Computed values

At the optB88-vdW level, TaNbW2S4Se4 [No. 187] ((0001) biaxial strain, ε = -0.8%) (remark: doubtful: it includes the strain energy of another functional's geometry) shows an E(ε) − E(0) of 9.319 meV/atom.

According to rev-vdW-DF2, Hf2TiS3Se3 [No. 8] ((001) biaxial strain, ε = +0.75%) has an E(ε) − E(0) of 1.052 meV/atom and an average of the two in-plane principal stresses (tension taken as positive) of 1.109 GPa.

At the GFN1-xTB (tight binding) level, fluorite-type CoSi2 [Fm-3m] (+1.6% biaxial strain in the (110) plane, other dimensions held) shows an E(ε) − E(0) of 7.950 meV/atom and an average of the two in-plane principal stresses (tension taken as positive) of 5.443 GPa.

According to r2SCAN meta-GGA, HgZn2SeTe2 [No. 156] ((0001) biaxial strain, ε = -3.6%) has an E(ε) − E(0) of 22.44 meV/atom and an average of the two in-plane principal stresses (tension taken as positive) of -3.519 GPa.

According to SevenNet-l3i5 (machine-learned potential), intermetallic Fe4Co3Pd [No. 229] (under uniaxial strain of +3% in the [111] direction, other dimensions fixed) has an E(ε) − E(0) of 9.784 meV/atom and a stress along the uniaxial loading direction (positive for tension) of 8.275 GPa.

According to PET-OMat-S (machine-learned potential), ZrHf3Si4 [Pm] (+1.2% biaxial strain in the (001) plane) has an E(ε) − E(0) of 3.851 meV/atom and an average of the two in-plane principal stresses (tension taken as positive) of 3.002 GPa.

According to PET-OMAD-S (machine-learned potential), willemite-II Si3N4 [No. 220] ((111) biaxial strain, ε = -1.2%) has an E(ε) − E(0) of 5.231 meV/atom and an average of the two in-plane principal stresses (tension taken as positive) of -7.344 GPa.

According to DFT-LDA, a sheet of In2TeSe (+2% uniaxial strain in its plane, at right angles to a shortest lattice vector) has an E(ε) − E(0) of 2.088 meV/atom and an in-plane uniaxial stress (+ tensile, − compressive) of 0.958 N/m.

According to DFT (PBE), CuAu-ordered CuInS2 [No. 115] (+1% uniaxial strain parallel to [100]) has an E(ε) − E(0) of 0.188 meV/atom and a stress along the uniaxial loading direction (positive for tension) of 0.680 GPa.

At the DFT (PBE) level, epsilon-FeSi [P213] (+1% biaxial strain in the (111) plane) shows an E(ε) − E(0) of 3.084 meV/atom and an average of the two in-plane principal stresses (tension taken as positive) of 4.572 GPa.

At the r2SCAN meta-GGA level, NaCl-type SnSe (under uniaxial strain of +1.5% in the [001] direction, other dimensions fixed) shows an E(ε) − E(0) of 2.414 meV/atom and a stress along the uniaxial loading direction (positive for tension) of 1.840 GPa.

At the DFT (PBEsol) level, SnGe5N8 [No. 6] (sheared by +3.6% between the [001] and [010] axes) shows an E(ε) − E(0) of 3.124 meV/atom and a σ_shear of 2.120 GPa.

At the DFT (PBEsol) level, the silver copper oxide Ag3Cu5O4 [No. 8] ((001) biaxial strain, ε = -1.5%) shows an E(ε) − E(0) of 0.808 meV/atom and an average of the two in-plane principal stresses (tension taken as positive) of -0.535 GPa.

According to MACE-MPA-0 (machine-learned potential), the gallium aluminum antimonide GaAl2Sb3 [No. 44] (-2% uniaxial strain parallel to [010]) has an E(ε) − E(0) of 2.659 meV/atom and a stress along the uniaxial loading direction (positive for tension) of -1.424 GPa.

According to PET-OMAD-S (machine-learned potential), CuGaS2 [P3m1] (+1% biaxial strain in the (10-10) plane) has an E(ε) − E(0) of 1.443 meV/atom and an average of the two in-plane principal stresses (tension taken as positive) of 1.210 GPa.

According to DFT (PBEsol), the titanium platinum silicide Ti3PtSi4 [No. 6] (biaxially strained by +1.6% in the (001) plane, cell otherwise fixed) (remark: doubtful) has an E(ε) − E(0) of 7.420 meV/atom.

According to rigid-ion Morse (force field), the barium zirconium titanium oxide Ba2ZrTiO6 [No. 123] (-2% uniaxial strain parallel to [110]) has an E(ε) − E(0) of 4.412 meV/atom and a stress along the uniaxial loading direction (positive for tension) of -5.140 GPa.

At the r2SCAN meta-GGA level, intermetallic NiAg [No. 166] (biaxially strained by +3% in the (11-20) plane, cell otherwise fixed) (remark: doubtful: it includes the strain energy of another functional's geometry) shows an E(ε) − E(0) of 44.84 meV/atom.

At the PET-OMAD-S+D3(BJ) (machine-learned potential) level, In2Ga4P5As [No. 8] (-3.6% uniaxial strain parallel to [100]) shows an E(ε) − E(0) of 8.844 meV/atom and a stress along the uniaxial loading direction (positive for tension) of -3.556 GPa.

At the PET-OMAD-S (machine-learned potential) level, the titanium palladium silicide TiPdSi2 [No. 11] ((100) biaxial strain, ε = -1.2%) shows an E(ε) − E(0) of 1.489 meV/atom and an average of the two in-plane principal stresses (tension taken as positive) of -1.370 GPa.

At the MACE-MPA-0 (machine-learned potential) level, half-Heusler IrMnSb [F-43m] (+1.5% biaxial strain in the (111) plane) shows an E(ε) − E(0) of 5.588 meV/atom and an average of the two in-plane principal stresses (tension taken as positive) of 3.091 GPa.

At the DFT (PBE) level, the lithium hafnium tungsten oxide Li2HfWO6 [No. 5] (under uniaxial strain of +1.6% in the [001] direction, other dimensions fixed) shows an E(ε) − E(0) of 0.727 meV/atom and a stress along the uniaxial loading direction (positive for tension) of 1.564 GPa.

According to PBE+D3(BJ), the tungsten molybdenum oxide WMoO4 [No. 187] (+0.5% uniaxial strain parallel to [1-100]) has an E(ε) − E(0) of 0.352 meV/atom and a stress along the uniaxial loading direction (positive for tension) of 2.202 GPa.

According to PBE+D4, zinc-blende CdSe [F-43m] (-0.75% biaxial strain in the (111) plane) has an E(ε) − E(0) of 0.753 meV/atom and an average of the two in-plane principal stresses (tension taken as positive) of -0.609 GPa.